Calculated properties

| Compound | Symmetry | System | Theory | Result | measured |
|---|---|---|---|---|---|
| copper aluminium disulphide (CuAlS₂) | Pm, No. 6 | at 0.5 GPa | MACE-MPA-0+D3(BJ) (machine-learned potential) | min. optical phonon freq. at Γ (imag. as negative) 115.5 cm-1 | - |
| BaSrO4 | Cmmm | -0.5% biaxial strain in the (100) plane | r²SCAN+D4 | min. optical phonon freq. at Γ (imag. as negative) -91.75 cm-1; orientationally averaged electronic relative permittivity εr,∞ 3.256; static refractive index n(0) averaged over directions 1.804 | - |
| t-zirconium(IV) oxide | - | +3% shear strain between [100] and [001] | r²SCAN+D3(BJ) | min. optical phonon freq. at Γ (imag. as negative) 117.0 cm-1; orientationally averaged electronic relative permittivity εr,∞ 5.079; static refractive index n(0) averaged over directions 2.254 | ZrO2 (tetragonal, P42/nmc): refractive index 2.05 (film, visible region, approximate); unstrained ZrO2 (tetragonal, P42/nmc): electronic permittivity 4.9 (average over directions) |
| In2Al2N3P | Cm | +1.5% uniaxial strain along [001], other dimensions held | DFT (r2SCAN) | min. optical phonon freq. at Γ (imag. as negative) 91.90 cm-1 | - |
| In₆AlAs₆Sb | R3m, No. 160 | - | PET-MAD-S 1.6 (machine-learned potential) | min. optical phonon freq. at Γ (imag. as negative) 23.31 cm-1; average lattice thermal conductivity at 300 K 11.92 W/m·K; phonon thermal conductivity κph in the plane normal to c at 300 K 12.80 W/m·K; c-axis component of the lattice thermal conductivity tensor at 300 K 10.15 W/m·K; Tr(κL)/3 at 300 K with zero isotopic mass variance 11.94 W/m·K | - |
| pyrite-type PtSb2 | Pa-3 | -0.75% biaxial strain in the (001) plane | DFT-PBEsol | min. optical phonon freq. at Γ (imag. as negative) 74.13 cm-1 | - |
| CsRbAu2Cl2F4 | Cm | - | HSEsol+SOC | min. optical phonon freq. at Γ (imag. as negative) 30.98 cm-1 | - |
| wurtzite indium monoantimonide | - | +3.6% shear strain between [1-100] and [0001] | PET-OMat-S (machine-learned potential) | min. optical phonon freq. at Γ (imag. as negative) 30.56 cm-1 | - |
| Sr₂Sn₄Te₅S | C2/m, No. 12 | - | hybrid DFT (HSE06) | min. optical phonon freq. at Γ (imag. as negative) -76.18 cm-1 | - |
| Zr₂Ir₃In₂ | R3̄m, No. 166 | - | SevenNet-l3i5 (machine-learned potential) | min. optical phonon freq. at Γ (imag. as negative) 60.84 cm-1 | - |
| CoWF6 | R-3 | on the lattice of MnWF6 | DFT-PBEsol | min. optical phonon freq. at Γ (imag. as negative) 24.15 cm-1 | - |
| NaCa₂TaO₅ | Immm, No. 71 | - | r²SCAN+D3(BJ)-ATM | min. optical phonon freq. at Γ (imag. as negative) -101.4 cm-1; orientationally averaged electronic relative permittivity εr,∞ 3.663; static refractive index n(0) averaged over directions 1.914 | - |